Calculated properties

## glassy InGaZnO4, Zn atom (bonded to 4 O; 3.76 Å from the defect) at an O vacancy (charge 0; the missing O was bonded to 1 In and 3 Zn; nearest metals Zn at 1.7 Å, Zn at 1.9 Å, In at 2.0 Å, Zn at 2.5 Å and Ga at 3.5 Å)
DFT-r2SCAN results
remark: such values missed their lab check; a learned potential made the glass; it may ionize in a larger cell
⁶⁷Zn NMR quadrupolar coupling parameter C_Q: 16.9 MHz
quadrupole asymmetry parameter η: 0.79

## α-cristobalite SiO2(101) with 4.9 NH2 per nm², adsorbed product of the step N-H* + SiMe3(NMe2) → N-SiMe3* + HNMe2, coverage 0.61 per nm²
r²SCAN on r²SCAN+rVV10 geometries results
remark: one of several forms of this termination; the surface is metastable, as it has a lower form; the product may have lower forms
ΔE_vac (adsorbate-covered minus adsorbate-free surface): 0.17 eV